Calculated properties

Zn2SnO4 (P4122), with 6.25% of Zn replaced by W (1.5 × 10^21 cm^-3), periodic array of neutral dopants, site beside 6 O, at the undoped r2SCAN lattice, site symmetry 2, no spin-orbit coupling
functional: HSE06 on r2SCAN geometries
remark: not checked against measurements; unreliable, as the coarse k-mesh may polarize the carriers falsely
magnetic moment per dopant atom: 3.25 μ_B
atom-resolved magnetic moment M(W): 2.33 μ_B
magnetization on the sites adjacent to W: 0.10 μ_B